HfTaNb4N6 (space group #6), v(N)^{0} center (next to 1 Hf, 3 Nb and 2 Ta), 24 atoms per supercell, pure elements as reference by r²SCAN -> E_f 3.00 eV
wurtzite ZnO (space group P63mc), neutral Zn vacancy, 36-atom cell, Zn-rich by MACE-MPA-0 (machine-learned potential) -> E_f 4.25 eV
NaAlSi (space group #67), v(Na)^{0} center, referenced to the elemental phases, 24 atoms per supercell, biaxial ε∥ = -1% in (110) by PBE -> E_f 0.98 eV
ordered AlSb0.25As0.75 (space group #111), Al(As)^{0} center (site 2 of 2), referenced to the elemental phases, 64 atoms per supercell, biaxial ε∥ = +1.5% in (001) by PET-OMat-S (machine-learned potential) -> E_f 3.00 eV
tetragonal bismuth oxide bromide (space group #129), v(Bi)^{0} center, 24 atoms per supercell, pure elements as reference by LDA -> E_f 6.72 eV
Ti2NbAl9 (space group #2), v(Al)^{0} center (site 2 of 4), 24 atoms per supercell, pure elements as reference by PET-OMAD-S (machine-learned potential) -> E_f 2.41 eV
IrCoSi2 (space group #4), v(Si)^{0} center (next to 3 Co, 4 Ir and 6 Si), 32 atoms per supercell, pure elements as reference by PBE -> E_f 1.57 eV
InAlAsBi (space group Pmm2), neutral bismuth antisite on the aluminum site, 32-atom simulation cell, with respect to the elemental phases by PET-OMAD-S (machine-learned potential) -> E_f 1.10 eV
ordered W0.25Mo0.75Se2 (space group #187), v(Se)^{0} center (site 3 of 4), 36 atoms per supercell, pure elements as reference by PET-OMat-S+D3(BJ) (machine-learned potential) -> E_f 3.26 eV
Sc3In2AlN6 (space group #8), v(N)^{0} center (next to 4 In and 2 Sc), 36 atoms per supercell, pure elements as reference by PBE (remark: doubtful: it includes the strain energy of another functional's geometry) -> E_f 1.84 eV
SbSI (space group Pnma), neutral I-on-S antisite, 24-atom cell, from the pure elements by LDA (remark: doubtful: it includes the strain energy of another functional's geometry) -> E_f 0.86 eV
L12 Pt3Fe (space group #221), v(Pt)^{0} center, Fe-rich environment, 32 atoms per supercell by BLYP (remark: doubtful: it includes the strain energy of another functional's geometry) -> E_f -0.38 eV
n = 2 Ruddlesden–Popper Sr3Ti2O7, v(Ti)^{0} center, 24 atoms per supercell, pure elements as reference by r²SCAN (remark: doubtful: it includes the strain energy of another functional's geometry) -> E_f 15.93 eV
Cs2PtCl6 (cesium chloroplatinate) (space group #225), v(Pt)^{0} center, 36 atoms per supercell, pure elements as reference by SevenNet-0 (machine-learned potential) -> E_f 4.09 eV
Ga2TeSe, neutral Se-on-Ga antisite (next to 1 Ga and 3 Te) in a sheet, 64-atom cell, from the pure elements by MACE-MPA-0+D3(BJ) (machine-learned potential) -> E_f 1.82 eV
WMoGeSi3 (space group #99), Si(W)^{0} center, 24 atoms per supercell, pure elements as reference by LDA -> E_f 4.59 eV
orthorhombic ditungsten carbide, v(C)^{0} center, W-rich environment, 24 atoms per supercell by r²SCAN (remark: doubtful: it includes the strain energy of another functional's geometry) -> E_f 0.34 eV
GeSiC2 (space group R3m), neutral Si-on-C antisite (site 2 of 2), 28-atom cell, from the pure elements by PBEsol (remark: doubtful: it includes the strain energy of another functional's geometry) -> E_f 0.89 eV
CuAlTe2 (copper aluminum ditelluride) (space group #160), Li(i)^{0} center, 28 atoms per supercell, pure elements as reference by LDA (remark: doubtful: it includes the strain energy of another functional's geometry) -> E_f -0.78 eV
Ga2AlP3 (space group #156), v(Al)^{0} center, 24 atoms per supercell, pure elements as reference by MACE-MPA-0 (machine-learned potential) -> E_f 3.33 eV
ZrTi4N5 (space group R-3m), neutral B interstitial, 40-atom cell, from the pure elements by r²SCAN (remark: doubtful: it includes the strain energy of another functional's geometry) -> E_f 5.60 eV
Ti3CN2 (space group #11), v(Ti)^{0} center (next to 2 C and 4 N), 24 atoms per supercell, pure elements as reference by rev-vdW-DF2 (remark: doubtful: it includes the strain energy of another functional's geometry) -> E_f 5.05 eV
W2CSi (space group #194), C(i)^{0} center, 32 atoms per supercell, pure elements as reference by r²SCAN (remark: doubtful: the cells may differ in a second way, such as a distortion that only some of them made, so their differences needn't come from the stated change) -> E_f 0.56 eV
WMo3S4Te4 (space group #6), v(S)^{0} center (site 1 of 4), 24 atoms per supercell, pure elements as reference by LDA (remark: doubtful: it includes the strain energy of another functional's geometry) -> E_f 4.19 eV
YTiGe (space group P4/nmm), neutral Y vacancy, 24-atom cell, from the pure elements by rev-vdW-DF2 (remark: doubtful: it includes the strain energy of another functional's geometry) -> E_f 3.54 eV
Nb2Mo4IrPt (space group #6), Mo(Nb)^{0} center (site 2 of 2), 32 atoms per supercell, pure elements as reference by LDA -> E_f 0.44 eV
Zn2Sn3O8 (space group #186), v(O)^{0} center (next to 3 Sn), 26 atoms per supercell, pure elements as reference by PBEsol -> E_f 3.85 eV
ordered Sn0.125Si0.875C (space group #8), v(C)^{0} center (site 1 of 8), 32 atoms per supercell, pure elements as reference by SevenNet-0 (machine-learned potential) (remark: doubtful: the cell, or its vacuum, may be too small for this result) -> E_f 1.58 eV
Li2NbBiO6 (space group #146), Nb(Bi)^{0} center, 40 atoms per supercell, pure elements as reference by r²SCAN (remark: doubtful: it includes the strain energy of another functional's geometry) -> E_f -7.19 eV
ordered SnS1.75Se0.25 (space group #160), F(i)^{0} center, 24 atoms per supercell, pure elements as reference by PBE -> E_f -1.23 eV
ordered Hf0.75Zr0.25N (space group #221), v(N)^{0} center (next to 4 Hf and 2 Zr), 32 atoms per supercell, pure elements as reference by LDA (remark: doubtful: it includes the strain energy of another functional's geometry) -> E_f 4.12 eV
ordered Hf0.25Zr0.75N (space group #139), C(i)^{0} center, 32 atoms per supercell, pure elements as reference by PBE -> E_f 4.17 eV